{"formula": "Mg3SSeTe", "sg": "Cm", "xc": "r2SCAN meta-GGA", "hole eff. mass (directional harmonic avg.) [m_0]": 0.700}
{"formula": "CSi7", "sg": "R3", "xc": "r2SCAN meta-GGA", "remark": "doubtful: the cells may differ in a second way, such as a distortion that only some of them made, so their differences needn't come from the stated change", "density [g cm⁻³]": 2.753, "average nearest-neighbor distance [Å]": 2.102, "unit cell dimension a [Å]": 8.816, "c lattice constant [Å]": 5.607, "mean distance between the carbon site and the 5 closest atoms [Å]": 2.246}
{"formula": "tetragonal Mo3Sn", "sg": "P4/mmm, No. 123", "case": "on the lattice of Ta3Sn", "xc": "LDA (VWN)", "mean density of states in a window of roughly ±0.2 eV centred on EF [states/eV per atom]": 1.200, "mean Fermi velocity ⟨vF⟩ [10⁵ m/s]": 3.214}
{"formula": "cubic MgY3C", "sg": "Pm-3m, No. 221", "case": "+3% uniaxial strain along [110]", "xc": "r2SCAN-L", "mean density of states in a window of roughly ±0.2 eV centred on EF [states/eV per atom]": 1.232, "strain energy Es [meV/atom]": 6.110, "uniaxial normal stress (compression negative) [GPa]": 2.929}
{"formula": "IrSbP", "sg": "P21/c", "case": "-1.5% biaxial strain in the (001) plane", "xc": "r2SCAN meta-GGA", "remark": "doubtful", "ε∞ (isotropic average)": 17.00, "directionally averaged long-wavelength refractive index": 4.123}
{"formula": "monoclinic CdMg2Zn2STe4", "sg": "Cm, No. 8", "xc": "AM05", "hole eff. mass (directional harmonic avg.) [m_0]": 0.298}
{"formula": "rhombohedral KScTe2", "sg": "R-3m, No. 166", "xc": "r2SCAN meta-GGA", "frequency of the lowest Γ-point optical mode (negative values denote imaginary frequencies) [cm-1]": 92.51, "ε∞ (isotropic average)": 7.033, "directionally averaged long-wavelength refractive index": 2.652}
{"formula": "orthorhombic NbZr2C", "sg": "Cmcm, No. 63", "xc": "PET-OMat-S (machine-learned potential)", "frequency of the lowest Γ-point optical mode (negative values denote imaginary frequencies) [cm-1]": 25.76}
{"formula": "rhombohedral CdHg2Mn2O5", "sg": "R3m, No. 160", "xc": "CHGNet 0.3.0 (machine-learned potential)", "second-order elastic constant C44 [GPa]": 12.67, "ν_VRH": 0.426, "longitudinal wave speed cL in a polycrystal [km/s]": 3.807, "polycrystalline transverse sound velocity [km/s]": 1.363, "Debye temperature (elastic) [K]": 181.2}
{"formula": "monoclinic AuCu2", "sg": "C2/m, No. 12", "xc": "HSE12s", "atomic volume [A^3/atom]": 14}
{"formula": "orthorhombic gallium orthoniobate", "sg": "Cmcm, No. 63", "xc": "PBEsol+U", "ε∞ (isotropic average)": 4.153, "directionally averaged long-wavelength refractive index": 2.038}
{"formula": "HgZn3STe3", "sg": "P3m1", "case": "+2.4% biaxial strain in the (10-10) plane", "xc": "GGA-PBEsol", "strain energy Es [meV/atom]": 8.133, "mean in-plane stress (negative in compression) [GPa]": 2.004}